CoNi2InSb in P-6m2, (11-20) surface, 8.2 Å film / r²SCAN / density of states within about 0.2 eV of the Fermi level 0.632 states/eV per atom / spin polarisation near the Fermi level -17.97 % / largest spin moment on one atom 1.595 μB
trigonal NbS<sub>6</sub>Sn<sub>2</sub> in P-31m, No. 162 / rVV10 / density of states within about 0.2 eV of the Fermi level 0.263 states/eV per atom / shear modulus (Hill average) 19.64 GPa / Young's modulus (Hill average) 49.92 GPa / elastic constant C11 111.2 GPa / elastic constant C12 36.26 GPa / elastic constant C13 15.62 GPa
tetragonal PtTi<sub>2</sub> (100) in I4/mmm, No. 139, 11.0 Å film / r2SCAN+SOC / density of states within about 0.2 eV of the Fermi level 0.837 states/eV per atom
Ta2NbP3 in R32, (10-10) surface, 9.9 Å film / TM (remark: doubtful: the average over energy may be far from the value at the Fermi level itself, and can even change the other way) / density of states within about 0.2 eV of the Fermi level 0.523 states/eV per atom